First-principles data

When one CO2 molecule in organosilicate glass (SiCOH) with CH2 as a quarter of its bridges (modelled as Si32C16O48H32) (at one cell's lowest site, centred 2.9 Å from the nearest atom of the undisturbed glass, closest contact O to H 2.66 Å, at rest) is calculated with r2SCAN+rVV10 (remark: the glass is a bond-switching model), the harmonic wavenumber ν̃ of the highest-frequency guest mode in a rigid glass matrix is 2410 cm⁻¹, the guest harm. vib. freq. (2nd highest, glass fixed) is 1350 cm⁻¹, the 3rd highest harmonic normal-mode frequency of the gas species with the glass network fixed is 650 cm⁻¹, the harmonic vibrational frequency of the guest's 4th highest mode with the glass atoms frozen is 630 cm⁻¹, the harmonic vibrational frequency of the guest's 5th highest mode with the glass atoms frozen is 100 cm⁻¹ and the harmonic vibrational frequency of the guest's 6th highest mode with the glass atoms frozen is 60 cm⁻¹.

When one NH3 molecule in H-free amorphous silicon oxycarbide with 9 at.% C (Si42C10O64 model) (at one cell's lowest site, centred 2.42 Å from the nearest atom of the undisturbed glass, closest contact N to Si 2.03 Å, at rest) is calculated with r2SCAN+rVV10 (remark: the glass is a bond-switching model; for the intact gas, which may also react with the glass), the harmonic vibrational frequency of the guest's 7th highest mode with the glass atoms frozen is 760 cm⁻¹, the harmonic vibrational frequency of the guest's 8th highest mode with the glass atoms frozen is 730 cm⁻¹, the harmonic vibrational frequency of the guest's 9th highest mode with the glass atoms frozen is 360 cm⁻¹, the harmonic vibrational frequency of the guest's 10th highest mode with the glass atoms frozen is 250 cm⁻¹, the harmonic vibrational frequency of the guest's 11th highest mode with the glass atoms frozen is 210 cm⁻¹ and the harmonic vibrational frequency of the guest's 12th highest mode with the glass atoms frozen is 170 cm⁻¹.

We ran r2SCAN+rVV10 on one HF molecule in borophosphosilicate glass (BPSG) with 3 B and 2 P atoms per 14 Si atoms (Si28B6P4O75 cell) (at one cell's bottleneck, in a ring of 9 Si, 2 B, 2 P and 13 O atoms, centred 2.33 Å from the nearest atom of the undisturbed glass, closest contact H to O 1.65 Å, at the transition state) (remark: the glass is a bond-switching model; for the intact gas, which may also react with the glass) and found that its harmonic wavenumber ν̃ of the highest-frequency guest mode in a rigid glass matrix is 3380 cm⁻¹, its guest harm. vib. freq. (2nd highest, glass fixed) is 850 cm⁻¹, its 3rd highest harmonic normal-mode frequency of the gas species with the glass network fixed is 730 cm⁻¹, its harmonic vibrational frequency of the guest's 4th highest mode with the glass atoms frozen is 250 cm⁻¹ and its harmonic vibrational frequency of the guest's 5th highest mode with the glass atoms frozen is 190 cm⁻¹.

We ran r2SCAN+rVV10 on one NO molecule in amorphous SiOCN with 11% H (modelled as Si40O40N18C10H14) (at one cell's lowest site, centred 2.84 Å from the nearest atom of the undisturbed glass, closest contact O to H 2.57 Å, at rest) (remark: the glass is a bond-switching model; the search can miss sites where the gas takes an electron or reacts) and found that its harmonic wavenumber ν̃ of the highest-frequency guest mode in a rigid glass matrix is 1980 cm⁻¹, its guest harm. vib. freq. (2nd highest, glass fixed) is 120 cm⁻¹, its 3rd highest harmonic normal-mode frequency of the gas species with the glass network fixed is 90 cm⁻¹, its harmonic vibrational frequency of the guest's 4th highest mode with the glass atoms frozen is 80 cm⁻¹, its harmonic vibrational frequency of the guest's 5th highest mode with the glass atoms frozen is 60 cm⁻¹ and its harmonic vibrational frequency of the guest's 6th highest mode with the glass atoms frozen is 40 cm⁻¹.

When one H2O molecule in hydrogenated amorphous silicon nitride (SiN:H) with 20% H (modelled as Si44N62H26) (at one cell's bottleneck, in a ring of 9 Si and 9 N atoms, centred 1.4 Å from the nearest atom of the undisturbed glass, closest contact H to N 1.49 Å, at the transition state) is calculated with r2SCAN+rVV10 (remark: the glass is a bond-switching model; for the intact gas, which may also react with the glass), the harmonic wavenumber ν̃ of the highest-frequency guest mode in a rigid glass matrix is 3670 cm⁻¹, the guest harm. vib. freq. (2nd highest, glass fixed) is 2990 cm⁻¹, the 3rd highest harmonic normal-mode frequency of the gas species with the glass network fixed is 1660 cm⁻¹, the harmonic vibrational frequency of the guest's 4th highest mode with the glass atoms frozen is 940 cm⁻¹, the harmonic vibrational frequency of the guest's 5th highest mode with the glass atoms frozen is 690 cm⁻¹ and the harmonic vibrational frequency of the guest's 6th highest mode with the glass atoms frozen is 500 cm⁻¹.

When one H2O molecule in amorphous fluorinated silicon oxide (SiOF) with 7 at.% fluorine (simulation cell Si36F8O68) (at one cell's bottleneck, in a ring of 8 Si and 8 O atoms, centred 1.72 Å from the nearest atom of the undisturbed glass, closest contact H to F 1.91 Å, at the transition state) is calculated with r2SCAN+rVV10 (remark: the glass is a bond-switching model), the harmonic wavenumber ν̃ of the highest-frequency guest mode in a rigid glass matrix is 3870 cm⁻¹, the guest harm. vib. freq. (2nd highest, glass fixed) is 3780 cm⁻¹, the 3rd highest harmonic normal-mode frequency of the gas species with the glass network fixed is 1620 cm⁻¹, the harmonic vibrational frequency of the guest's 4th highest mode with the glass atoms frozen is 500 cm⁻¹, the harmonic vibrational frequency of the guest's 5th highest mode with the glass atoms frozen is 460 cm⁻¹ and the harmonic vibrational frequency of the guest's 6th highest mode with the glass atoms frozen is 340 cm⁻¹.

We ran r2SCAN+rVV10 on one H2O molecule in amorphous-phase SiO2 (at one cell's lowest site, centred 2.75 Å from the nearest atom of the undisturbed glass, closest contact H to O 1.89 Å, at rest) (remark: a learned potential made the glass) and found that its harmonic vibrational frequency of the guest's 7th highest mode with the glass atoms frozen is 220 cm⁻¹, its harmonic vibrational frequency of the guest's 8th highest mode with the glass atoms frozen is 130 cm⁻¹ and its harmonic vibrational frequency of the guest's 9th highest mode with the glass atoms frozen is 110 cm⁻¹.

We ran r2SCAN+rVV10 on one Ne atom in hydrogenated amorphous silicon, with 10% H (modelled as H12Si108) (at one cell's bottleneck, in a ring of 16 Si atoms, centred 1.38 Å from the nearest atom of the undisturbed glass, closest contact Ne to H 2.00 Å, at the transition state) (remark: a learned potential made the glass) and found that its harmonic wavenumber ν̃ of the highest-frequency guest mode in a rigid glass matrix is 280 cm⁻¹ and its guest harm. vib. freq. (2nd highest, glass fixed) is 170 cm⁻¹.